pristine β-Si3N4(0001), surface Si atom (bonded to 3 N, and to O of the adsorbate; 0.2 Å below the adsorbate-free surface's top heavy atom) beside intact adsorbed CO, coverage 0.67 × 10¹⁴ cm⁻²
functional: PBEsol ΔSCF on r2SCAN+rVV10 geometries
remark: its lab check passed, but had no case like this; the surface is metastable, as it has a lower form
EB(Si 2p3/2) (adsorbate-free surface E_vac = 0, calibrated to one experimental line): 108.42 eV
XPS chemical shift of Si 2p3/2 from the substrate component: 1.69 eV

gaseous MgO, name: magnesium monoxide
functional: ωB97X-D3(BJ)
E_ZPE: 0.040 eV
vibrational constant ωe: 652 1/cm

a-SiO2 surface, F surface density 4.1 nm⁻², ligand transfer F* + AlCl(CH3)2 → Cl* + AlF(CH3)2, which hands Cl to a top Si atom (originally bonded to 3 O and 1 F), periodic surface cell, 1.45 nm² in area
functional: r2SCAN+rVV10
remark: one patch of a glass that a learned potential made
new chlorine–silicon bond length in the product: 2.01 Å

zircon-type HfSiO4, Hf vacancy (VHf), charge +1, spin 1/2, about C1 symmetry, nucleus: Hf with 8 O at 2.09 to 2.28 Å, 4.56 Å from the atom with the most spin
functional: PBEsol on HSE06 geometries
remark: the state is in doubt; the isotropic part lacks core polarization
¹⁷⁷Hf Fermi contact hyperfine interaction: -1.54 MHz
¹⁷⁷Hf anisotropic hyperfine parameter b (A∥ = a + 2b): 0.06 MHz

cubic Rh in Fm-3m, cubic, free-standing (100) slab, 0.76 nm thick,, 4 layers of atoms, upper face decorated with ordered nitrogen adatoms (6.9 nm⁻²), J ∥ [011], T = 300 K
functional: PBEsol on rescaled r2SCAN geometries
remark: not checked against measurements; for the clean film: functionals differ widely on its moments
ballistic conductance ratio G/G_clean (same crystallographic direction): 0.533

a Si dangling bond (backed by three C) with added F near the interface of SiO2 on the polar faces of 4H-SiC (model 3), 0.7 Å into the 4H-SiC from interface 1, the Si face, (0001), of 4H-SiC against SiO2
functional: HSE06 hybrid DFT
remark: one site in one model
M_tot (spin) for charge state 0: 0.00 μB
F–Si bond length, the shortest bond of the F atom, in charge state 0: 1.6 Å
IAO atomic charge of F for the defect in charge state 0: -0.54 e

gaseous AlCl3(NHMe2)⁻, doublet, anion of: trichloro(dimethylamine)aluminium
functional: ωB97X-D3(BJ)
remark: the ion is at best metastable
largest Cl–Al–N bond angle: 95 deg

Ga0.75Sc0.25N, layered hexagonal, buckling suppressed by constraint, Y dopant on 8.33% of cation sites, zero stress, one Ga32Sc12Y4N48 special quasirandom structure (SQS)
functional: r2SCAN+rVV10
effective coordination number of Ga: 3.9
mean bond distance of Ga to its bonded neighbours: 1.996 Å
effective coordination number of Y: 4.7
mean bond distance of Y to its bonded neighbours: 2.238 Å
effective coordination number of Sc: 4.6
mean bond distance of Sc to its bonded neighbours: 2.127 Å